Calculated properties

At the r2SCAN+rVV10 level, brucite MgH2O2 [P-3m1] shows a calculated minimum vertical band gap of 5.276 eV. According to AM05, rock-salt NaCl [Fm-3m] has a calculated minimum vertical band gap of 5.029 eV. In experiments on it, the band gap is 8.9 eV. At the r2SCAN0 level, Ti<sub>2</sub>Pt<sub>2</sub>GeSi [P-4m2] (sheared by +4.5% between the [001] and [110] axes) shows a calculated minimum vertical band gap of 2.383 eV. According to LDA, ordered Mg<sub>0.5</sub>Zn<sub>0.5</sub>Te [P3m1] has a calculated minimum vertical band gap of 1.291 eV.